Q: What does r2SCAN+rVV10 with HSE06 band edges give for a Si_i center in romarchite (SnO) (chemical potentials referenced to the elemental phases) (remark: an unsure finite-size correction; a lower state may be missing; not checked against measurements)?
A: The thermodynamically stable charge state at EF = E_VBM + Eg/2 is 2 e.

Task: estimate the DFT (r2SCAN) result for an In atom (bonded to 6 O; 3.65 Å from the defect) at an O vacancy (charge 0; the missing O was bonded to 2 In and 2 Zn; nearest metals Zn at 1.4 Å, In at 1.8 Å, Zn at 1.9 Å, In at 2.5 Å and In at 3.5 Å) in amorphous In-Ga-Zn-O (In:Ga:Zn = 2:1:3) (remark: not checked against measurements; a learned potential made the glass; with the core hole its sign may differ).
Answer: initial-state indium 1s core-electron binding energy minus its mean value in the film without defects -0.10 eV and change in the atom's initial-state In 1s binding energy on introducing the defect 0.08 eV

Task: estimate the TASK on r2SCAN geometries result for BP:Ge (F-43m, [Ge] = 2.7×10²¹ cm⁻³, 6.25% of the B sublattice) (neutral dopants arranged periodically, fixed undoped r2SCAN cell, without spin-orbit interaction) (remark: not checked against measurements).
Answer: folding-corrected band slope dE/dk at the Fermi surface relative to the undoped band's 1.02, unfolded spectral weight at the Fermi level 88 %, contribution of germanium orbitals to the band on the Fermi surface (FS) 8.2 % and fraction of the band on the replaced host atom prior to doping, at the Fermi surface 2.3 %

Q: What does rev-vdW-DF2//r2SCAN+rVV10 give for the reaction B(C2H5)2* → BC2H5* + H* + C2H4(g) (β-hydride elimination; the group's β H atom goes to a surface Ge atom that is three or more bonds from its site) at the two atoms of one dimer (Ge-B(C2H5)2 and Ge-H) on otherwise clean Ge(001)-2×1 (2.56 nm² cell) (remark: not checked against measurements; a spin crossing wasn't calculated; its electronic state is in doubt; the saddle covers only part of the step)?
A: The activation barrier is 1.78 eV and the Ea,rev (from adsorbed products) is 0.19 eV.

Q: What does DFT-PBEsol give for an Au_i center in zincblende GaP (F-43m) (minimum-energy geometry along the jump path) (remark: a rival form or path lies close; not checked against measurements)?
A: The lowest eigenvalue of the elastic dipole tensor in charge state -1, with the Fermi level at the VBM (positive for lattice expansion) is 8.9 eV, the middle eigenvalue of the elastic dipole tensor, charge state -1, EF at the valence band maximum (positive for lattice expansion) is 9.5 eV and the highest elastic dipole principal value for the defect with charge -1, Fermi level at the top of the valence band (expansion positive) is 15.0 eV.

Task: estimate the r2SCAN-D4/SMD//B3LYP-D4 result for the aqueous GeH2(OH)-SeGeH3 + HCl reaction (Ge–Se cleavage, GeSe cluster model) (associative reaction path, 1 M etchant as a preformed complex, 3 added explicit waters) (remark: this method missed its lab check; no saddle was found, so a constrained structure stands in for it).
Answer: Gibbs free energy change at 25 °C from the separated reactants to transition state 1 (Ge-Cl bond-forming step) 54.2 kJ/mol

Q: What does ωB97M-V/SMD//B3LYP-D4 give for the aqueous cleavage of the Si-N bond of Si(CH3)2(NH2)-NHSiH3 (a cluster model of SiCN) by HF with H3PO4 (3 further explicit waters, etchant at 1 mol/L, its parts already together, associative path) (remark: this method missed its lab check; the vibrations don't confirm a saddle)?
A: The relative electronic energy of TS3 (Si-N scission, separated reactants set to zero) is -108.3 kJ/mol.

Task: estimate the rev-vdW-DF2 result for F out-diffusion at Sc-terminated ScSi(010) (cell axes with c < a < b, adsorbed F at 10.3 nm⁻² (6/cell), least-bound atom only, rest left on the surface, outward from its best site 2.15–4.3 Å into the slab to its best site in the top 2.15 Å) (remark: not checked against measurements; a whole plane shifted sideways, so it may depend on the slab's size; the saddle leads to a state with a displaced host atom; the saddle leads to a state with another adatom moved).
Answer: overall barrier height excluding zero-point energy 1.26 eV, zero-point energy correction to the barrier -0.02 eV and frequency factor at 300 °C 6.4e+12 s⁻¹

Task: estimate the RPBE//rev-vdW-DF2 result for the elementary step SiHBr3* → SiBr3* + H* on the Si-terminated ZrSi2(021) surface, axes c < a < b (remark: not checked against measurements).
Answer: reaction energy with each species adsorbed separately -1.00 eV

Task: estimate the PBEsol on HSE06 geometries result for the (Ta_Hf + Y_Hf) complex in HfO2 (Pca21) (charge -1, spin 1/2, about C1 symmetry, nucleus: Hf with 7 O at 2.03 to 2.24 Å, 3.39 Å from the atom with the most spin) (remark: hardly checked against measurements for such a metal; the electron may be partly the host's own; the isotropic part lacks core polarization).
Answer: A_iso(¹⁷⁷Hf) 9.00 MHz and axial part (A∥ − A_iso)/2 of the ¹⁷⁷Hf hyperfine tensor -0.41 MHz

Q: What does hybrid DFT (HSE06) give for a Tc_Mg center in MgO (Fm-3m) (charge +1, spin 1, about D4h symmetry, nucleus: Mg with 6 O at 2.07 to 2.14 Å, 3.02 Å from the atom with the most spin, mean of 8 alike) (remark: the isotropic part lacks core polarization)?
A: The A_iso(²⁵Mg) is -0.52 MHz and the b(²⁵Mg) = (A∥ − a)/2 is -0.16 MHz.

Task: estimate the rev-vdW-DF2 result for gaseous Pb(C12H20P)2 (C12H20P has SMILES CC(C)(C)c1ccc(C(C)(C)C)[p-]1) (from the crystal with space group P21/c, Z = 8 per primitive cell, ordered model of the disordered structure).
Answer: dipole moment 2.13 D and d_avg(Pb–P) 2.890 Å

Q: What does ωB97M-V/SMD//B3LYP-D4 give for intermediate 2 of the Si(NH2)3-NH2 + HF reaction (Si–N cleavage, aqueous, silicon nitride cluster model) (1 further explicit water, etchant at 1 mol/L, associative path; at this point: adduct)?
A: The WBI of the Si–N bond to the leaving group is 0.38, the central Si atomic charge (IAO) is 1.77 e, the intrinsic atomic orbital (IAO) charge of the departing nitrogen is -0.77 e and the Wiberg index of the Si–F bond just formed is 0.48.

Q: What does TASK give for a missing O atom with added H near the Al2O3-on-As-terminated-In0.5Ga0.5As(001) interface (5.2 Å into the amorphous Al2O3 from interface 1, the upper (001) face of In0.5Ga0.5As terminated in arsenic, against Al2O3) (remark: one site in one model; one charge is only metastable; the passivant doesn't stay bonded at the defect; includes a wider rearrangement of the stack; the same calculation in HSE06 missed its lab check)?
A: The energy of the +3/+1 transition level relative to the valence-band edge of In0.5Ga0.5As is -0.56 eV.

Task: estimate the hybrid DFT (HSE06) result for a C atom (bonded to 1 H at 1.10 Å and 3 Si at 1.85 to 1.88 Å; bonded to the added H; 2.2 Å into the 4H-SiC from the interface) at a Si vacancy with added 2 H (charge -2; 2.2 Å into the 4H-SiC from the interface) in a stack of SiO2 on 4H-SiC(11-20) (remark: one small model of the interface).
Answer: IAO-derived net atomic charge q(C) in the ground state -1.02 e

Task: estimate the RPBE//rev-vdW-DF2 result for the reaction Ti(CH3)Cl3* → Ti(CH2)Cl3* + H* on Al-terminated Al3Ti(110) precovered with 3.6 CH3CH(CH2)CH3 per nm² (1.4 nm² cell) (remark: a lower path may have been missed).
Answer: energy of the activated complex relative to the reactant in the gas phase 2.71 eV

Q: What does DFT-PBEsol give for amorphous solid Ir54Ta36N10 (melt-quench model) (remark: a learned potential made the glass)?
A: The electronic DOS N(εF) per atom is 0.56 states/(eV atom).

Task: estimate the PBEsol on HSE06 geometries result for the model's 2 O atoms bonded to two Al in the amorphous Al2O3 in a stack of amorphous InGa3Zn2O8 capped with amorphous Al2O3 (remark: atoms' shifts narrowly missed their lab check; one small model of the interface).
Answer: site-averaged O 1s XPS binding energy shift from the mean peak position inside the amorphous Al2O3 (initial-state approximation) -1.04 eV, lower end of the range of initial-state O 1s binding energy shifts from the average line inside the amorphous Al2O3 -1.08 eV and max initial-state ΔEB(O 1s) relative to the average EB inside the amorphous Al2O3 -1.00 eV

Q: What does r2SCAN+rVV10 give for a top Ga atom (originally bonded to 3 N and 3 F) carrying 2 NMe2 (the surface has 2 F fewer) on GaN(0001), with three F for every four top Ga atoms (1.40 nm² cell) (remark: a state may be metastable; the polar slab has an unscreened field)?
A: The Bader atomic charge of Ga is 1.73 e, the combined Bader charge of the ligands is -0.86 e, the displacement of the Ga atom away from the surface is 0.22 Å, the shortest gallium–surface bond length is 2.04 Å and the no. of Ga-surface bonds left is 3.

Q: What does DFT (r2SCAN) give for tetragonal P42/nmc Hf0.5Zr0.5O2 with Ti substituting 12.5% of the cations (Hf14Zr14Ti4O64 SQS supercell, one configuration, matched to the polar phase's (111) plane at +2% biaxial strain, own lowest-energy orientation) (remark: not checked against measurements; the tetragonal cell is distorted, and is tetragonal only on average)?
A: The average high-frequency dielectric constant ε∞ is 4.97.

Task: estimate the HISS result for the (V_O + V_O) complex in alpha-quartz SiO2 (P3221) (spin state with total moment 0 μB for defect charge +2 and 1 μB for defect charge +1) (remark: one charge is never the lowest (negative U); an unsure charge correction).
Answer: ΔQ (+2/+1) 3.22 amu^½ Å and largest atomic displacement between the +2 and +1 charge states 0.53 Å

Task: estimate the r2SCAN-D4/SMD//B3LYP-D4 result for the reaction of the H2PO4⁻ anion with Si(CH2SiH3)(OH)2–NHSiH3 (model compound for SiCN) that cleaves the Si–N linkage in water (microsolvated by 3 extra waters, 1 mol/L etchant, associative route) (remark: this method missed its lab check; in ωB97M-V/SMD it lies below a neighboring minimum, so is no barrier from that side).
Answer: free energy of the second transition state (Si–N bond breaking) relative to the isolated reactants at 25 °C 4.7 kJ/mol

Q: What does r2SCAN+rVV10 give for the ligand transfer F* + Al(NMe2)3 → NMe2* + AlF(NMe2)2, which hands NMe2 to a top La atom (originally bonded to 9 F) on LaF3(0001) (A = 1.33 nm² per surface cell) (remark: this method missed its lab check on barriers; a lower path may exist; no saddle was found; the barrier may be largely the molecule's release from another site)?
A: The Ea from the adsorbed state is 2.83 eV and the overall barrier including desorption (largest rise from any state to a later one) is 2.83 eV.

Q: What does RPBE give for the Ti_Al substitution at the CSL Σ7 (321)[-111] symmetric tilt boundary in NiAl (CsCl structure) (one solute per 0.92 nm² of boundary area) (remark: not checked against measurements)?
A: The effect of solute on work of separation, per solute atom, Rice-Wang (positive = cohesion-enhancing, negative = embrittling), without solute rearrangement to other surface sites is 0.27 eV.